{"compound": "α-cristobalite SiO2(101) slab with 4.9 single Si–OH groups per square nanometer of surface", "system": "reaction O-Ti(OEt)3* + H2O → O-Ti(OH)(OEt)2* + EtOH (co-reactant's ligand exchange; following O-H* + Ti(OEt)4 → O-Ti(OEt)3* + EtOH; the grafted Ti is bonded to one O of the surface), calculated in a cell of 1.63 square nanometers", "method": "r2SCAN+rVV10", "top of the slab's occupied states referenced to vacuum after the step once any gaseous product has left [eV]": -7.22, "energy of the slab's lowest unoccupied state relative to the vacuum level after reaction and removal of any gas-phase product [eV]": -2.20, "reaction-induced change in the cell's outward surface dipole, with any gaseous byproduct removed, relative to the surface before the step [e Å]": -0.25}